* CoAl in Pm3̄m, #221, chemical (antisite) disorder, chemical long-range order 0.51 (1 ordered, 0 random), started with aligned moments, static atoms, averaged over all directions: r2SCAN + Kubo-Greenwood on PBEsol geometries (remark: not checked against measurements; functionals differ widely on it; a cell changed shape, which a film might not allow; this functional tends to overestimate metals' moments) residual resistivity of one spin channel alone (spin parallel to the starting moments) 100 μΩ cm, residual resistivity of one spin channel alone (spin antiparallel to the starting moments) 980 μΩ cm
* Co₂Si in Pnma, #62, chemical (antisite) disorder, chemical long-range order 0.74 (1 ordered, 0 random), started with aligned moments, static atoms, averaged over all directions: LDA + Kubo-Greenwood on PBEsol geometries (remark: not checked against measurements; may be somewhat high, as the method gives the perfect crystal a resistivity too; the host has few or slow carriers, so it may be off severalfold; any ferromagnetism of this host is weak, and may not be real) residual resistivity of one spin channel alone (spin parallel to the starting moments) 260 μΩ cm, residual resistivity of one spin channel alone (spin antiparallel to the starting moments) 390 μΩ cm